Calculated properties

When a surface Mo atom (bonded to H and 10 Mo, and to C of the adsorbate; level with the adsorbate-free surface's top heavy atom) beside intact adsorbed butanal on bare Mo(110) surface (coverage 0.89 per nm²) is calculated with r2SCAN+rVV10, the Mo–H bond length is 2.10 Å, the length of the shortest molybdenum–molybdenum bond is 2.60 Å, the upper end of the Mo–Mo bond-length range is 3.33 Å and the bond length between surface Mo and adsorbate C is 2.26 Å.